Computed values

[PBEsol on rescaled r2SCAN geometries] Ru (P63/mmc), cleavage through a sheet of Nb on Ru sites in the (0001) plane, 3.95 Nb per nm² or 1 per 4 primitive cells of the plane, neutral cell, cut between atomic planes 2.13 Å apart (remark: the same calculation in r2SCAN missed its lab check): change in relaxed cleavage energy per niobium atom (energy of segregation from the crystal to the cleaved surface, negative means embrittlement) = -0.26 eV, relative change in relaxed work of separation with respect to the pure crystal = -2.7 %